Simulation summary

MoWHfTa (F-43m) by GGA-PBEsol -> formation energy from the elements 0.0 eV per atom